Calculated properties

compound  space group  system  method  remark  result
GaN  -  (V_Ga–Sc_Ga) defect complex, charge -2, spin 1/2, about C1 symmetry, nucleus: Sc with 4 N at 1.94 to 2.17 Å, part of the defect, 4.59 Å from the atom with the most spin  DD-PBE0 on HSE06 geometries  not checked against measurements; the sign means little, as η is near 1  quadrupole coupling eQVzz/h of ⁴⁵Sc 25.5 MHz
HfO2  Pca21  Mg on Hf's site next to Sc on Hf's site, charge 0, spin 1/2, about C1 symmetry, nucleus: Sc with 6 O at 2.02 to 2.26 Å, part of the defect, 4.17 Å from the atom with the most spin  hybrid DFT (HSE06)  not checked against measurements; a lower, rearranged state exists; the electron may be partly the host's own; the sign means little, as η is near 1  quadrupole coupling eQVzz/h of ⁴⁵Sc -18.4 MHz; field-gradient asymmetry η 0.90
4H-SiC  -  (V_C–Sc_Si) defect complex, 4H polytype, charge 0, spin 1/2, on the hexagonal site of C and the quasi-cubic site of Si, about Cs symmetry, nucleus: Sc with 4 C at 2.13 to 2.91 Å, part of the defect, 2.84 Å from the atom with the most spin  r2SCAN on HSE06 geometries  not checked against measurements  quadrupole coupling eQVzz/h of ⁴⁵Sc -7.10 MHz
AlN  -  (Sc_Al–Mg_Al) defect complex, charge 0, spin 1/2, about Cs symmetry, nucleus: Sc with 4 N at 2.04 to 2.05 Å, part of the defect, 4.98 Å from the atom with the most spin  PBEsol on HSE06 geometries  not checked against measurements  quadrupole coupling eQVzz/h of ⁴⁵Sc -9.94 MHz
monoclinic ZrO₂  -  (Sc_Zr–Ge_Zr) defect complex, charge 0, spin 1/2, about C1 symmetry, nucleus: Sc with 6 O at 2.05 to 2.28 Å, part of the defect, 2.85 Å from the atom with the most spin  PBEsol on HSE06 geometries  not checked against measurements; a lower, rearranged state exists  quadrupole coupling eQVzz/h of ⁴⁵Sc -29.8 MHz